compound & space group & system & theory & remark & surface energy γ [J m-2] \\
\hline
P (201) & C2/m & - & r2SCAN+rVV10 & - & 0.16 \\
Tl9SmTe6 & I4/m & (114) surface & r2SCAN+rVV10 & perhaps lowered by a distortion & 0.35 \\
RuZnO4 (110) & Cmmm & - & DFT-r2SCAN & - & 0.96 \\
MgSr2BaSi2O8 (0001) & P-3m1 & - & DFT-r2SCAN & - & 1.10 \\
γ-AlTi (101) & - & - & DFT-PBEsol & - & 1.90 \\
BeTa4B3 (104) & Amm2 & - & DFT-r2SCAN & - & 3.64 \\
As2Se5 (001) & P-1 & - & DFT-r2SCAN & - & 0.03 \\
Au2GeO3 (011) & P212121 & - & DFT-r2SCAN & - & 0.41 \\
Al8Mg9Ca3Si12O48 (010) & C2 & - & DFT-r2SCAN & perhaps lowered by a distortion & 1.91 \\
Cs16Hg7SnI8Br24 & Cm & (001) surface & DFT-r2SCAN & - & 0.07 \\
AgZnInTe3 & C2221 & (310) surface & DFT-r2SCAN & - & 0.29 \\
Pt4CsGe4 (310) & I4/m & - & DFT-r2SCAN & - & 0.71 \\
Ni13Co3 (111) & Amm2 & - & DFT-r2SCAN & - & 2.30 \\
PtY4Se3 (001) & I4/mmm & - & r2SCAN+rVV10 & - & 0.89 \\
Mg2SnGeN4 & Pc & (010) surface & r2SCAN+rVV10 & - & 1.94 \\
Sn4Ir3 (201) & Pnma & - & DFT-PBEsol & - & 1.16 \\